compound & case & method & remark & result \\
\hline
amorphous HfSiO4 & reaction Hf-O + HCl → Hf-Cl + H-O of one molecule with one Hf-O bond, at one 1.99 Å bond picked for a low transition state, with the attacked Hf bonded to 5 O, and the leaving O to 1 Si and 1 Hf at an angle of 109° to the bond, before the molecule comes & r2SCAN+rVV10 & a learned potential made the glass & partial charge of the attacked hafnium from Bader analysis 2.59 e; AIM charge on the departing oxygen atom -1.46 e \\
vitreous HfO₂ & reaction Hf-O + HF → Hf-F + H-O of one molecule with one Hf-O bond, in the product formed at one 2.08 Å bond chosen for its low-lying saddle point, between the attacked Hf (bonded to 6 O) and the leaving O (bonded to 3 Hf, at 106° and 147° to the bond) & r2SCAN+rVV10 & a learned potential made the glass; other bonds change too; the molecule falls apart with no barrier; the attacked bond doesn't fully break & partial charge of the attacked hafnium from Bader analysis 2.69 e; AIM charge on the departing oxygen atom -1.33 e; q_Bader(F of the molecule) -0.75 e; Bader effective charge of the H atom that undergoes transfer 0.64 e \\